Calculated properties

the transition state of the gas-phase ligand exchange SnCl4 + SiH3N(CH3)2 → Sn(N(CH3)2)Cl3 + SiH3Cl, singlet path by ωB97X-D3(BJ) → interatomic distance R(Si-Cl) of the incipient bond 2.30 Å, Mayer bond order of the forming Si-Cl bond 0.69
transition state of the gas-phase reaction HfCpCl3 + Si(NH2)(OSiH3)3 → Hf(NH2)CpCl2 + SiCl(OSiH3)3, singlet path; second reactant: a molecular model of an amino group on oxide; surface modeled: silicon oxynitride by ωB97X-D3(BJ) (remark: another of the model's groups binds in the highest saddle, which may lie too low) → interatomic distance R(Si-Cl) of the incipient bond 2.22 Å, Mayer bond order of the forming Si-Cl bond 0.77
first transition state in the aqueous cleavage of the Si-Cl bond of SiCl2(OH)-Cl by OH⁻, 3 further explicit waters, etchant at 1 mol/L, associative path; at this point: Si-O forms by B3LYP-D4/C-PCM → interatomic distance r(Si-Cl) for the bond to the departing group 2.120 Å, imaginary frequency magnitude 132 cm^-1, silicon–oxygen separation along the forming bond 2.189 Å, angle of the bond being formed to the leaving-group bond 81 deg
gaseous SiCl(OMe)⁺, doublet, cation of: chloro(methoxo)silicon by ωB97X-D3(BJ) → r(Si-Cl) 1.969 Å, r(Si-O) 1.555 Å, angle between the Si–Cl and Si–O bonds 119 deg
first-order saddle point for formation of SiCl3 and HCl from SiCl4 and atomic H via gas-phase abstraction, doublet reaction channel by ωB97X-D3(BJ) → Si-Cl distance (breaking bond) 2.29 Å, bond order (Mayer) of the Si–Cl bond undergoing cleavage 0.79, interatomic distance R(H-Cl) of the incipient bond 1.49 Å, Mayer bond order of the forming H-Cl bond 0.53
Ti(CH3)Cl3 + Si2H6 → Ti(SiH3)(CH3)Cl2 + SiH3Cl silylation transition state in the gas phase, via the spin-singlet route by ωB97X-D3(BJ) → interatomic distance R(Si-Cl) of the incipient bond 2.30 Å, Mayer bond order of the forming Si-Cl bond 0.65
gaseous SiCl2(OEt)⁻, singlet, anion of: dichloro(ethoxo)silicon by ωB97X-D3(BJ) → distance between the central Si atom and a coordinating Cl atom 2.243 Å, r(Si-O) 1.685 Å, Cl–Si–Cl interatomic angle 95 deg, angle between the Si–Cl and Si–O bonds 98 deg
[TiCl4···cyclo-(CH2SiH2CH2SiH2)]‡ transition state on the gas-phase pathway to Ti(CH2SiH2CH2SiH2Cl)Cl3, singlet path; second reactant: a molecular model of a carbosilane ring of two Si; surface modeled: a low-k organosilicate by ωB97X-D3(BJ) (remark: another of the model's groups binds in the highest saddle, which may lie too low) → interatomic distance R(Si-Cl) of the incipient bond 2.41 Å, Mayer bond order of the forming Si-Cl bond 0.54
gaseous SiCl3(StBu)⁺, doublet, cation of: (tert-butanethiolato)trichlorosilane by ωB97X-D3(BJ) → distance between the central Si atom and a coordinating Cl atom 1.990 Å, r(Si-S) 2.227 Å, θ_min(Cl–Si–Cl) 113 deg, largest Cl–Si–Cl bond angle 114 deg, smallest ∠(Cl–Si–S) 101 deg, max. bond angle Cl-Si-S 109 deg
pre-reaction complex of the gas-phase reaction HfCl4 + SiH(OSiH3)3 → HfHCl3 + SiCl(OSiH3)3, singlet; second reactant: a molecular model of a hydride; surface modeled: silica by ωB97X-D3(BJ) → Si–Cl distance (bond formed in the reaction) 3.42 Å, MBO of the Si–Cl bond that forms in the reaction 0.04
first transition state in the aqueous cleavage of the Si-Cl bond of Si(OH)3-Cl by water, 3 further explicit waters, in pure water, associative path; at this point: Si-O forms by B3LYP-D4/C-PCM → interatomic distance r(Si-Cl) for the bond to the departing group 2.165 Å, imaginary frequency magnitude 150 cm^-1, silicon–oxygen separation along the forming bond 2.238 Å, angle of the bond being formed to the leaving-group bond 176 deg
reactant complex for MoOCl4 + cyclo[OSiH2OSiH2OSiH2OSiH2] → MoO(OSiH2OSiH2OSiH2OSiH2Cl)Cl3 in the gas phase, singlet; second reactant: a molecular model of a siloxane ring of four Si; surface modeled: silica by ωB97X-D3(BJ) → Si–Cl distance (bond formed in the reaction) 3.28 Å, MBO of the Si–Cl bond that forms in the reaction 0.04